crystal & case & method & remark & result \\
\hline
amorphous InGaZnO_x (In/Ga/Zn molar ratio 1/2/1) & Ga atom (bonded to 4 O at 1.81 to 1.91 Å), defect-free quenched configuration #6 & r2SCAN & such values missed their lab check; a learned potential made the glass & NQCC C_Q for Ga-71 18.3 MHz; quadrupole asymmetry parameter η 0.35 \\
non-crystalline Ga$_2$O$_3$ & Ga atom (neighbours O at 1.92, 1.93, 2.00 and 2.09 Å; H at 1.56 Å; nearest metal Ga at 2.92 Å; 1.56 Å from the defect) at an O vacancy with one H 3.0 Å away (charge -1; as H on metal; the missing O was bonded to 3 Ga; the metals nearest to the vacant site are Ga at 1.0 Å, Ga at 1.8 Å, Ga at 2.5 Å, Ga at 3.0 Å and Ga at 3.2 Å) & LAK on r²SCAN geometries & such values missed their lab check; a learned potential made the glass; metals trap two of the electrons; includes a lasting rearrangement of the glass & NQCC C_Q for Ga-71 -27.5 MHz; quadrupole asymmetry parameter η 0.11 \\
amorphous In-Ga oxide (In:Ga = 1:5) & Ga atom (bonded to 4 O; to 5 O without the defect; 3.81 Å from the defect) at an O vacancy (charge +2; the missing O was bonded to 3 Ga; nearest metals Ga at 1.9 Å, Ga at 2.2 Å, Ga at 2.8 Å, Ga at 3.0 Å and Ga at 3.3 Å) & LAK on r²SCAN geometries & such values missed their lab check; a learned potential made the glass; includes a lasting rearrangement of the glass & NQCC C_Q for Ga-71 -27.2 MHz \\
amorphous In-Ga-Zn oxide (In:Ga:Zn = 1:1:2) & Ga atom (bonded to 4 O; 3.97 Å from the defect) at an O vacancy (charge 0; the missing O was bonded to 1 Ga and 3 Zn; nearest metals Ga at 1.4 Å, Zn at 1.7 Å, Zn at 1.7 Å, Zn at 2.3 Å and Zn at 3.3 Å) & r2SCAN & such values missed their lab check; a learned potential made the glass; the sign means little, as η is near 1 & NQCC C_Q for Ga-71 12.7 MHz; quadrupole asymmetry parameter η 0.94 \\
amorphous gallium zinc oxide with an atomic Ga:Zn ratio of 5:1 & Ga atom (bonded to 4 O; 2.82 Å from the defect) at interstitial H (charge -1; as H on metal; nearest metals Ga at 1.5 Å, Ga at 2.7 Å, Ga at 2.8 Å, Ga at 3.2 Å and Zn at 3.4 Å) & LAK on r²SCAN geometries & such values missed their lab check; a learned potential made the glass; usually not the lowest form at this charge & NQCC C_Q for Ga-71 -7.9 MHz \\
amorphous gallium zinc oxide with an atomic Ga:Zn ratio of 2:1 & Ga atom (bonded to 4 O at 1.80 to 1.88 Å), defect-free quenched configuration #7 & HSE06 on r²SCAN geometries & such values missed their lab check; a learned potential made the glass & NQCC C_Q for Ga-71 -10.1 MHz \\
amorphous InGaZnO_x (In/Ga/Zn molar ratio 1/4/1) & Ga atom (bonded to 4 O; 3.33 Å from the defect) at an O vacancy (charge 0; the missing O was bonded to 3 Ga; nearest metals Ga at 1.4 Å, Ga at 1.7 Å, Ga at 2.0 Å, Ga at 3.3 Å and Ga at 3.7 Å) & HSE06 on r²SCAN geometries & such values missed their lab check; a learned potential made the glass; includes a lasting rearrangement of the glass & NQCC C_Q for Ga-71 -17.7 MHz \\
amorphous In-Ga oxide (In:Ga = 1:2) & Ga atom (bonded to 5 O at 1.84 to 2.17 Å), defect-free, quenched sample 6 & r2SCAN & such values missed their lab check; a learned potential made the glass & NQCC C_Q for Ga-71 -12.2 MHz; quadrupole asymmetry parameter η 0.55 \\
amorphous InGaZnO_x (In/Ga/Zn molar ratio 2/3/1) & Ga atom (bonded to 4 O at 1.82 to 1.89 Å), defect-free quenched configuration #4 & HSE06 on r²SCAN geometries & such values missed their lab check; a learned potential made the glass & NQCC C_Q for Ga-71 14.0 MHz \\
amorphous In-Ga oxide (In:Ga = 2:1) & Ga atom (neighbours O at 1.83, 1.91 and 1.92 Å; H at 1.53 Å; nearest metal Ga at 3.16 Å; 1.53 Å from the defect) at an O vacancy with one H 4.1 Å away (charge -1; as H on metal; the missing O was bonded to 1 In and 2 Ga; the metals nearest to the vacant site are In at 1.6 Å, In at 1.6 Å, In at 2.9 Å, In at 3.2 Å and Ga at 3.5 Å) & LAK on r²SCAN geometries & such values missed their lab check; a learned potential made the glass; metals trap two of the electrons, and in HSE06 such forms are almost never as stable as charge +1 & NQCC C_Q for Ga-71 -34.7 MHz; quadrupole asymmetry parameter η 0.24 \\
amorphous gallium zinc oxide with an atomic Ga:Zn ratio of 1:1 & Ga atom (bonded to 4 O; 3.54 Å from the defect) at interstitial H (charge -1; as H on metal; nearest metals Zn at 1.6 Å, Zn at 2.2 Å, Zn at 2.4 Å, Zn at 2.8 Å and Ga at 2.8 Å) & r2SCAN & such values missed their lab check; a learned potential made the glass; usually not the lowest form at this charge; includes a lasting rearrangement of the glass & NQCC C_Q for Ga-71 25.4 MHz; quadrupole asymmetry parameter η 0.46 \\
amorphous InGaZnO4 (cooled at 270 K/ps) & Ga atom (bonded to 5 O; 3.75 Å from the defect) at an O vacancy with one H 2.3 Å away (charge -1; as H on metal; the missing O was bonded to 2 In and 2 Zn; the metals nearest to the vacant site are Zn at 1.6 Å, In at 1.8 Å, Zn at 1.9 Å, In at 2.3 Å and Ga at 3.4 Å) & HSE06 on r²SCAN geometries & such values missed their lab check; a learned potential made the glass; it may ionize in a larger cell; metals trap two of the electrons, and in HSE06 such forms are almost never as stable as charge +1 & NQCC C_Q for Ga-71 -15.7 MHz \\